1. Ru3Pd3Al4Ga2 (C2/m): SG4 (remark: doubtful: it includes the strain energy of another functional's geometry) energy relative to the composition-weighted average of RuPdGa$_2$ and RuPdAl$_2$ in their P4/mmm forms -1.011 meV atom⁻¹